With PET-OMat-S (machine-learned potential), we obtain for a neutral In-on-Sn antisite (In_Sn) (5-fold site) in Ba₂In₄GeSn₃ (P-4m2) (30-atom simulation cell, with respect to the elemental phases) a formation energy of 0.0 eV.
Calculations on a neutral Ge-on-Si antisite (next to 3 Ge, 3 Mo, 2 Si and 2 W) in WMoGe2Si2 (Amm2) (36-atom cell, from the pure elements) with GGA-PBEsol yield a formation energy of 0.6 eV.
With PET-OMAD-S (machine-learned potential), we obtain for a neutral Sb-on-Te antisite (Sb_Te) (3-fold site) in BiSb₂Te₄ (R-3m) (28-atom simulation cell, with respect to the elemental phases) (remark: doubtful: it includes the strain energy of another functional's geometry) a formation energy of 0.0 eV.
With BLYP, we obtain for neutral Li in an interstitial position (Liᵢ) in cotunnite-type MnF₂ (24-site supercell, μ_Mn at the Mn-rich limit) (remark: not the ground state; doubtful: it includes the strain energy of another functional's geometry) a formation energy of 1.3 eV.